First-principles data

When BAs (boron arsenide) in F-43m, No. 216 (constant hydrostatic P = −2 GPa, tension ∥ [111], other σij relaxed, σ and ε referenced to the state under P alone) is calculated with r²SCAN, the distance between the B-As neighbours that the load stretches most (at 12.5% tensile strain) is 2.361 Å, the distance between the B-As neighbours that the load stretches most (at 14.1% tensile strain) is 2.412 Å, the distance between the B-As neighbours that the load stretches most (at 15% tensile strain) is 2.442 Å, the distance between the B-As neighbours that the load stretches most (at 16.2% tensile strain) is 2.491 Å and the distance between the B-As neighbours that the load stretches most (at 17.5% tensile strain) is 2.548 Å.